DFT results

[OFR2] S3SeSnTa (P3m1, no. 156), point defect V_S^{×} (site 2 of 3), periodic cell with 24 atoms (remark: doubtful): density of states within about 0.4 eV of the Fermi energy = 0.307 states/eV per atom
[HSE06] Rh2Pt7 (P-31m), neutral Rh vacancy, 27-atom cell: density of states within about 0.4 eV of the Fermi energy = 1.077 states/eV per atom
[HSE06] magnesium cadmium sulfide MgCd2S3 (Cmc21, no. 36), (010) face, thickness t = 10.6 Å: calculated band gap = 3.01 eV
[vdW-DF3-opt2] Pt5Se8Te2 (P-3m1, no. 164): density of states within about 0.4 eV of the Fermi energy = 0.319 states/eV per atom
[r2SCAN] dihafnium nitride (Hf2N) (Pnnm, no. 58), (010) face, thickness t = 13.6 Å: density of states within about 0.2 eV of the Fermi energy = 0.582 states/eV per atom
[r2SCAN] Sn4Ge9Si3 (P1), neutral Ge vacancy (site 3 of 9), 32-atom cell, from the pure elements (remark: doubtful): defect formation energy = 1.69 eV
[HSE06] tantalum niobium nitride TaNbN2 (P-62m, no. 189): density of states within about 0.4 eV of the Fermi energy = 0.031 states/eV per atom
[PBEsol] Fe-Pt-Ni compound Fe2Pt2Ni3 (I4/mmm, no. 139) (remark: without LO-TO splitting): highest phonon wavenumber at q = 0 (without LO–TO splitting) = 291 cm⁻¹